Compound & System & Functional & Remark & Result \\
\hline
bare NiAl(110) & F atom (bonded to Si, and to Al of the surface; one of 2 alike) of intact adsorbed SiF4, coverage 1.08 per nm² & RPBE ΔSCF on r2SCAN+rVV10 geometries & its lab check passed, but had no case like this; partly dissociated, with a bond stretched by over 18% & F 1s binding energy (referenced to the Fermi level, calibrated to one measured line) 684.98 eV \\
clean α-Al$_{2}$O$_{3}$(0001) slab & F atom (bonded to Xe, and to Al of the surface) of intact adsorbed XeF2, coverage 0.73 per nm² & PBEsol ΔSCF on r2SCAN+rVV10 geometries & its lab check passed, but had no case like this; at best metastable, as a reacted form is lower; less sure, as electrons probably drifted into a level that the hole pulls down & F 1s BE (vs. E$_{vac}$ of the adsorbate-free surface, one-point calibration to experiment) 690.82 eV \\
bare InP(110) surface & F atom (bonded to P of the surface) of reacted F2 (split into F (on P) and F (on In)), coverage 0.68 per nm² & HSE06 ΔSCF on r2SCAN+rVV10 geometries & its lab check passed, but had no case like this; other products may be lower & F 1s BE (vs. E$_{vac}$ of the adsorbate-free surface, one-point calibration to experiment) 690.70 eV \\
HfO$_{2}$($\bar{1}$11) (monoclinic, hydroxylated, 2.3 terminal OH nm⁻² + 2.3 bridging OH nm⁻²) & F atom (bonded to C; one of 5 alike) of intact adsorbed hexafluoroacetylacetone (enol), coverage 0.76 per nm² & r2SCAN ΔSCF on r2SCAN+rVV10 geometries & its lab check passed, but had no case like this; at best metastable, as a reacted form is lower; a bond of the surface opens & F 1s BE (vs. E$_{vac}$ of the adsorbate-free surface, one-point calibration to experiment) 693.55 eV \\